Simulation summary

tetragonal CaLaCo4As4 [P4/mmm] was studied in vdW-DF-cx, where its formation energy equals -0.7 eV/atom.

SrYF5 [Immm] was studied in HSE06, where its formation energy equals -4.2 eV/atom.

Within r2SCAN, orthorhombic MoRuCoSi3 [Pmm2] is found to have a formation energy of -0.3 eV/atom.

monoclinic Hg3ZrSe2Br6 [P2_1/c] was studied in PBEsol, where its formation energy equals -0.9 eV/atom.

Within BLYP, hexagonal VCu3 [P6_3/mmc] (remark: doubtful: it includes the strain energy of another functional's geometry) is found to have a formation energy of 0.2 eV/atom.

tetragonal AuCu2Ag [P4/mmm] was studied in LDA, where its formation energy equals 0.0 eV/atom.

tetragonal V5Ru4Pt [P4/mmm] was studied in BLYP (remark: doubtful: it includes the strain energy of another functional's geometry), where its formation energy equals -0.2 eV/atom.

tetragonal Au3Cd4 [I4/mmm] was studied in PET-OMat-S (machine-learned potential), where its formation energy equals -0.1 eV/atom.

Within MACE-MPA-0 (machine-learned potential), tetragonal WAl8 [I4/mmm] is found to have a formation energy of 0.0 eV/atom.

monoclinic ordered Sn2.5Ge0.5Pb2 [Cm] was studied in MACE-MPA-0 (machine-learned potential), where its formation energy equals 0.2 eV/atom.

rhombohedral ordered Cs1.5K1.5Sb [R-3m] was studied in MACE-MPA-0 (machine-learned potential), where its formation energy equals -0.3 eV/atom.

tetragonal Mg5Sc3 [I4/mmm] was studied in LAK (remark: doubtful: it includes the strain energy of another functional's geometry), where its formation energy equals -0.1 eV/atom.

Within r2SCAN, trigonal VPbGe [P3_112] (remark: doubtful: it includes the strain energy of another functional's geometry) is found to have a formation energy of 0.3 eV/atom.

Within SevenNet-0 (machine-learned potential), triclinic ordered Zn0.75Cd0.25SnAs1.5Sb0.5 [P1] is found to have a formation energy of -0.2 eV/atom.

tetragonal ordered LuSe0.8S0.2 [I4/mmm] was studied in HSE06, where its formation energy equals -1.8 eV/atom.

Within PBEsol, rhombohedral Pb2SnCdTe4 [R3m] (ordered, space group R3m, 10% unlike pairs) is found to have a formation energy of -0.3 eV/atom.

rhombohedral ZnAl4As4S [R3m] was studied in PBEsol, where its formation energy equals -0.5 eV/atom.

Within LDA, trigonal CoNi [P-3m1] (remark: doubtful: it includes the strain energy of another functional's geometry) is found to have a formation energy of 0.0 eV/atom.

rhombohedral KAgCl3 [R-3c] (initial symmetry R3c) was studied in r2SCAN, where its formation energy equals -1.3 eV/atom.

Within HSE06, ZrV3O6 [R-3] (remark: doubtful: the run may have ended in a false, metastable or unconverged electronic or spin state) is found to have a formation energy of -2.8 eV/atom.

Within HSE06, orthorhombic Ga2AlAs3 [F222] (remark: doubtful: it includes the strain energy of another functional's geometry) is found to have a formation energy of 0.0 eV/atom.

Ti4Co3IrP4 [P-43m] was studied in HSE06, where its formation energy equals -1.0 eV/atom.

Pt16BiP [C2/m] was studied in LDA (remark: doubtful: it includes the strain energy of another functional's geometry), where its formation energy equals 0.0 eV/atom.

tetragonal PbCd4Se5 [I4/mmm] was studied in PBEsol, where its formation energy equals -0.5 eV/atom.